Formula  Theory  Minimum adsorbate–surface C–Ru distance [Å]  Minimum adsorbate–surface H–Ru distance [Å]  max. C-C bond length (adsorbate) [Å]  Adsorbate C–H bond length [Å]
C(CH3)CH2CH2CH2CH ring adsorbed on Ru(0001)  rev-vdW-DF2  2.19  2.00  1.53  1.14